Calculated properties

Q: What does PET-OMat-S (machine-learned potential) give for AuSnInSe3 (Cmcm)?
A: The lowest zone-centre optic mode frequency (negative when imaginary) is 13.11 cm⁻¹.

Task: estimate the DFT (LDA) result for ZrTeHI (#160).
Answer: lowest zone-centre optic mode frequency (negative when imaginary) 97.24 cm⁻¹

Q: What does PET-OMat-S (machine-learned potential) give for CrMn2Ni (#225)?
A: The lowest zone-centre optic mode frequency (negative when imaginary) is 202.0 cm⁻¹.

Task: estimate the rVV10 result for Pt4S3Se3Te2 (#8).
Answer: lowest zone-centre optic mode frequency (negative when imaginary) 33.33 cm⁻¹

Q: What does PET-OMat-S (machine-learned potential) give for Ni3Cu2Ga (#164)?
A: The lowest zone-centre optic mode frequency (negative when imaginary) is 110.3 cm⁻¹.

Task: estimate the DFT (PBEsol) result for Ti3In2 (#166).
Answer: lowest zone-centre optic mode frequency (negative when imaginary) 108.8 cm⁻¹

Task: estimate the SevenNet-l3i5 (machine-learned potential) result for Ti4AgZn (#123).
Answer: lowest zone-centre optic mode frequency (negative when imaginary) 73.97 cm⁻¹

Q: What does PET-MAD-S 1.6 (machine-learned potential) give for BaTiS4 (#15)?
A: The lowest zone-centre optic mode frequency (negative when imaginary) is 49.76 cm⁻¹.